Relaxed structures from a DFT study of Al(CH3)Cl adsorbed on Al/Ru-terminated RuAl(110)

They can include metastable forms and reference structures, such as a clean host or a free molecule. Learned potentials proposed many of the starting structures, and made any amorphous part.

A slab (Al33CClH3Ru32), relaxed in rev-vdW-DF2 with the first 32 atoms held:
70
Lattice="10.3674 0 0 -3.4558 9.7744 0 0 0 25" pbc="T T F"
Ru 0.864 1.222 6
Al 3.456 1.222 6
Ru 6.048 1.222 6
Al 8.639 1.222 6
Al 0 3.665 6
Ru 2.592 3.665 6
Al 5.184 3.665 6
Ru 7.776 3.665 6
Ru -0.864 6.109 6
Al 1.728 6.109 6
Ru 4.32 6.109 6
Al 6.912 6.109 6
Al -1.728 8.553 6
Ru 0.864 8.553 6
Al 3.456 8.553 6
Ru 6.048 8.553 6
Al 0 0 8.116
Ru 2.592 0 8.116
Al 5.184 0 8.116
Ru 7.776 0 8.116
Ru -0.864 2.444 8.116
Al 1.728 2.444 8.116
Ru 4.32 2.444 8.116
Al 6.912 2.444 8.116
Al -1.728 4.887 8.116
Ru 0.864 4.887 8.116
Al 3.456 4.887 8.116
Ru 6.048 4.887 8.116
Ru -2.592 7.331 8.116
Al 0 7.331 8.116
Ru 2.592 7.331 8.116
Al 5.184 7.331 8.116
Ru 0.866 1.227 10.213
Al 3.465 1.233 10.176
Ru 6.053 1.215 10.206
Al 8.64 1.223 10.206
Al -0.008 3.668 10.217
Ru 2.586 3.667 10.205
Al 5.176 3.654 10.217
Ru 7.764 3.667 10.205
Ru -0.869 6.117 10.216
Al 1.73 6.109 10.206
Ru 4.325 6.098 10.205
Al 6.922 6.124 10.232
Al 3.462 8.546 10.217
Ru 6.057 8.55 10.217
Ru 0.869 8.554 10.212
Al -1.738 8.539 10.264
Ru 7.79 0.016 12.297
Ru 2.632 0.052 12.326
Ru 4.286 2.394 12.299
Al 6.881 2.444 12.34
Ru 9.476 2.432 12.303
Al 1.692 2.471 12.343
Al -1.705 4.862 12.315
Ru 0.876 4.907 12.297
Al 3.468 4.856 12.339
Ru 6.039 4.873 12.281
Ru 2.588 7.3 12.303
Al 5.151 7.341 12.316
Al -0.013 7.351 12.308
Al 1.767 9.748 12.345
Al -3.434 9.771 12.304
Ru 7.73 7.274 12.469
Al -1.597 8.78 14.405
Cl 7.563 6.936 14.966
H 2.949 0.735 15.978
C -1.123 9.612 16.12
H 1.412 0.116 16.657
H -0.571 8.892 16.744

A slab (Al33CClH3Ru32), relaxed in rev-vdW-DF2 with the first 32 atoms held:
70
Lattice="10.3674 0 0 -3.4558 9.7744 0 0 0 25" pbc="T T F"
Ru 0.864 1.222 6
Al 3.456 1.222 6
Ru 6.048 1.222 6
Al 8.639 1.222 6
Al 0 3.665 6
Ru 2.592 3.665 6
Al 5.184 3.665 6
Ru 7.776 3.665 6
Ru -0.864 6.109 6
Al 1.728 6.109 6
Ru 4.32 6.109 6
Al 6.912 6.109 6
Al -1.728 8.553 6
Ru 0.864 8.553 6
Al 3.456 8.553 6
Ru 6.048 8.553 6
Al 0 0 8.116
Ru 2.592 0 8.116
Al 5.184 0 8.116
Ru 7.776 0 8.116
Ru -0.864 2.444 8.116
Al 1.728 2.444 8.116
Ru 4.32 2.444 8.116
Al 6.912 2.444 8.116
Al -1.728 4.887 8.116
Ru 0.864 4.887 8.116
Al 3.456 4.887 8.116
Ru 6.048 4.887 8.116
Ru -2.592 7.331 8.116
Al 0 7.331 8.116
Ru 2.592 7.331 8.116
Al 5.184 7.331 8.116
Ru 0.856 1.224 10.208
Al 3.447 1.21 10.216
Ru 6.036 1.223 10.206
Al 8.632 1.224 10.217
Al 0.002 3.666 10.207
Ru 2.598 3.654 10.205
Al 5.197 3.679 10.232
Ru 7.77 3.671 10.216
Ru -0.86 6.113 10.213
Al 1.734 6.102 10.216
Ru 4.33 6.108 10.217
Ru 0.868 8.547 10.204
Al -1.72 8.565 10.175
Al 3.456 8.555 10.205
Ru 6.048 8.557 10.211
Al 6.904 6.093 10.265
Al 5.148 0.001 12.338
Al 10.327 0.028 12.349
Al 1.739 2.414 12.341
Ru 4.31 2.43 12.281
Al 6.931 2.414 12.32
Ru -0.853 2.461 12.299
Ru 0.866 4.857 12.302
Al 3.429 4.9 12.314
Al 8.633 4.903 12.299
Al 0.04 7.306 12.341
Ru 2.609 7.349 12.295
Al 5.214 7.325 12.31
Ru -2.557 7.39 12.328
Ru -0.902 9.723 12.299
Ru 4.292 9.757 12.303
Ru 6.021 4.82 12.467
Al 7.143 6.272 14.405
Cl 5.599 4.699 14.96
H -1.676 7.616 15.967
C 7.957 6.813 16.109
H -1.905 5.943 16.557
H 7.181 7.155 16.811

A slab (Al33CClH3Ru32), relaxed in rev-vdW-DF2 with the first 32 atoms held:
70
Lattice="10.3674 0 0 -3.4558 9.7744 0 0 0 25" pbc="T T F"
Ru 0.864 1.222 6
Al 3.456 1.222 6
Ru 6.048 1.222 6
Al 8.639 1.222 6
Al 0 3.665 6
Ru 2.592 3.665 6
Al 5.184 3.665 6
Ru 7.776 3.665 6
Ru -0.864 6.109 6
Al 1.728 6.109 6
Ru 4.32 6.109 6
Al 6.912 6.109 6
Al -1.728 8.553 6
Ru 0.864 8.553 6
Al 3.456 8.553 6
Ru 6.048 8.553 6
Al 0 0 8.116
Ru 2.592 0 8.116
Al 5.184 0 8.116
Ru 7.776 0 8.116
Ru -0.864 2.444 8.116
Al 1.728 2.444 8.116
Ru 4.32 2.444 8.116
Al 6.912 2.444 8.116
Al -1.728 4.887 8.116
Ru 0.864 4.887 8.116
Al 3.456 4.887 8.116
Ru 6.048 4.887 8.116
Ru -2.592 7.331 8.116
Al 0 7.331 8.116
Ru 2.592 7.331 8.116
Al 5.184 7.331 8.116
Ru 0.856 1.224 10.217
Al 3.451 1.229 10.217
Ru 6.044 1.22 10.212
Al -0.009 3.649 10.232
Ru 2.586 3.676 10.206
Al 5.181 3.665 10.205
Ru 7.78 3.657 10.216
Ru -0.852 6.107 10.205
Al 1.736 6.121 10.216
Ru 4.327 6.107 10.204
Al 6.92 6.106 10.216
Al 3.447 8.541 10.175
Ru 6.046 8.547 10.213
Al -1.728 8.55 10.206
Ru 0.859 8.559 10.207
Al 8.651 1.234 10.264
Al 5.145 0.028 12.348
Al 10.348 0.003 12.302
Al 1.762 2.433 12.319
Al 6.925 2.42 12.309
Ru 4.326 2.475 12.303
Ru 0.874 4.9 12.281
Al 3.444 4.92 12.338
Ru 6.036 4.866 12.295
Al 8.618 4.91 12.314
Ru -2.563 7.341 12.303
Al 0.032 7.33 12.341
Al 5.22 7.302 12.342
Ru 2.627 7.382 12.299
Ru 4.277 9.722 12.327
Ru -0.878 9.758 12.298
Ru -0.813 2.495 12.468
Al 8.537 0.972 14.404
Cl -0.76 2.899 14.963
H 4.193 8.907 15.979
C 8.186 0.08 16.119
H 5.688 9.652 16.624
H 7.591 0.739 16.77

A slab (Al33CClH3Ru32), relaxed in rev-vdW-DF2 with the first 32 atoms held:
70
Lattice="10.3674 0 0 -3.4558 9.7744 0 0 0 25" pbc="T T F"
Ru 0.864 1.222 6
Al 3.456 1.222 6
Ru 6.048 1.222 6
Al 8.639 1.222 6
Al 0 3.665 6
Ru 2.592 3.665 6
Al 5.184 3.665 6
Ru 7.776 3.665 6
Ru -0.864 6.109 6
Al 1.728 6.109 6
Ru 4.32 6.109 6
Al 6.912 6.109 6
Al -1.728 8.553 6
Ru 0.864 8.553 6
Al 3.456 8.553 6
Ru 6.048 8.553 6
Al 0 0 8.116
Ru 2.592 0 8.116
Al 5.184 0 8.116
Ru 7.776 0 8.116
Ru -0.864 2.444 8.116
Al 1.728 2.444 8.116
Ru 4.32 2.444 8.116
Al 6.912 2.444 8.116
Al -1.728 4.887 8.116
Ru 0.864 4.887 8.116
Al 3.456 4.887 8.116
Ru 6.048 4.887 8.116
Ru -2.592 7.331 8.116
Al 0 7.331 8.116
Ru 2.592 7.331 8.116
Al 5.184 7.331 8.116
Ru 0.864 1.217 10.211
Ru 6.041 1.221 10.219
Al 8.637 1.235 10.217
Al 5.168 3.645 10.227
Al -0.007 3.66 10.205
Ru 2.592 3.66 10.219
Ru 7.765 3.68 10.207
Ru -0.853 6.105 10.206
Al 1.74 6.112 10.217
Ru 4.336 6.105 10.207
Al 6.925 6.128 10.213
Al -1.739 8.538 10.173
Al 3.453 8.545 10.205
Ru 0.858 8.552 10.212
Ru 6.039 8.563 10.206
Al 3.465 1.236 10.271
Al 5.159 0.002 12.304
Al 10.321 0.033 12.346
Al 1.736 2.421 12.304
Al 6.937 2.431 12.318
Ru -0.864 2.478 12.308
Al -1.74 4.921 12.341
Ru 0.85 4.867 12.292
Al 3.435 4.909 12.316
Ru 6.06 4.905 12.27
Al 0.046 7.299 12.346
Ru 2.623 7.344 12.308
Al 5.219 7.331 12.341
Ru -2.552 7.387 12.302
Ru -0.915 9.703 12.329
Ru 4.305 9.755 12.292
Ru 4.356 2.496 12.489
Al 3.403 1.145 14.303
H 5.15 3.665 14.56
C 4.557 2.798 14.885
H 5.23 2.195 15.516
H 3.752 3.21 15.517
Cl 2.819 0.302 16.166

A slab (Al33CClH3Ru32), relaxed in rev-vdW-DF2 with the first 32 atoms held:
70
Lattice="10.3674 0 0 -3.4558 9.7744 0 0 0 25" pbc="T T F"
Ru 0.864 1.222 6
Al 3.456 1.222 6
Ru 6.048 1.222 6
Al 8.639 1.222 6
Al 0 3.665 6
Ru 2.592 3.665 6
Al 5.184 3.665 6
Ru 7.776 3.665 6
Ru -0.864 6.109 6
Al 1.728 6.109 6
Ru 4.32 6.109 6
Al 6.912 6.109 6
Al -1.728 8.553 6
Ru 0.864 8.553 6
Al 3.456 8.553 6
Ru 6.048 8.553 6
Al 0 0 8.116
Ru 2.592 0 8.116
Al 5.184 0 8.116
Ru 7.776 0 8.116
Ru -0.864 2.444 8.116
Al 1.728 2.444 8.116
Ru 4.32 2.444 8.116
Al 6.912 2.444 8.116
Al -1.728 4.887 8.116
Ru 0.864 4.887 8.116
Al 3.456 4.887 8.116
Ru 6.048 4.887 8.116
Ru -2.592 7.331 8.116
Al 0 7.331 8.116
Ru 2.592 7.331 8.116
Al 5.184 7.331 8.116
Ru 0.861 1.224 10.222
Al 3.436 1.208 10.235
Ru 6.041 1.236 10.203
Al 8.634 1.206 10.213
Al 0.013 3.676 10.213
Ru 2.606 3.658 10.213
Al 5.194 3.672 10.21
Ru 7.787 3.657 10.215
Ru -0.879 6.111 10.202
Al 1.719 6.091 10.208
Ru 4.325 6.106 10.22
Al 6.909 6.098 10.21
Ru 6.059 8.542 10.213
Al -1.721 8.576 10.234
Ru 0.86 8.556 10.202
Al 3.469 8.567 10.208
Al 5.191 0 12.286
Ru 7.775 0.007 12.329
Ru -0.859 2.44 12.283
Al 6.92 2.438 12.348
Al 1.732 2.453 12.337
Ru 4.333 2.463 12.282
Al -1.72 4.881 12.347
Ru 0.857 4.885 12.329
Ru 6.049 4.886 12.307
Al 0.002 7.323 12.285
Ru 2.571 7.345 12.324
Ru 7.761 7.312 12.282
Al 6.904 9.767 12.337
Ru 2.573 0.013 12.399
Al 3.441 4.906 12.352
Al 5.161 7.338 12.352
Al 1.843 7.857 14.558
Cl -0.078 9.217 14.764
C 2.346 7.498 16.414
H 3.242 6.863 16.469
H 1.525 6.99 16.943
H 2.553 8.441 16.945
